Task: estimate the r2SCANh result for Mg4Si3As6Te (R3).
Answer: cell volume per atom 24.4 Å3/atom

Task: estimate the r2SCAN with the gap of HSE06, with independent particles result for Mg19N18Zn8 (#157).
Answer: extinction coefficient κ of the film at a wavelength of 193 nm 1.40 and film RI at 193 nm 1.98

Q: What does G₀W₀@r2SCAN give for AgCu6Zn6 (#139) (start: r²SCAN)?
A: The hot-electron lifetime at 2 eV (G0W0) is 19.9 fs, the G0W0 electron inelastic mean free path at 2 eV is 20.9 nm, the G0W0 hole lifetime at 2 eV is 18.8 fs, the hole λ_inel (2 eV, G₀W₀) is 10.2 nm and the G0W0 electron inelastic mean free path at 5 eV is 4.9 nm.

Task: estimate the r²SCAN result for O11SnSrV2W (#9).
Answer: mass per unit volume 4.75 g/cc, energy relative to competing phases 14 meV/atom and cohesive energy of the solid 5.86 eV per atom

Task: estimate the r²SCAN result for AgAuNiO4 (#10).
Answer: bulk modulus B 61 GPa

Q: What does Boltzmann equation in r2SCAN+rVV10 give for Sn2GeTe3 (Pnma)?
A: The relative coherence contribution to the lattice thermal conductivity at room temperature (BTE, r2SCAN) is 11.85 %, the κL,max/κL,min at room temperature (r2SCAN, BTE) is 2.75, the κ_lat along the lowest-conductivity axis (T = 300 K, BTE, r²SCAN) is 0.58 W/mK, the average phonon broadening relative to mode frequency at room temperature from the BTE with the r2SCAN functional is 1.67 % and the directionally averaged lattice thermal conductivity κL at room temperature from the r2SCAN phonon BTE is 1.04 W/mK.

Task: estimate the r²SCAN result for Au3Sc (#139).
Answer: rms group velocity of electrons at the Fermi energy 6.74 10⁵ m/s, ωp,a 5.46 eV, b-axis plasma energy ħω_p 5.46 eV and plasma frequency for light polarized along c 4.56 eV

Q: What does r2SCAN+rVV10 give for a (1 1 0)-oriented surface of Ba2Se3Zn (#62)?
A: The surface energy γ is 0.63 J/m2.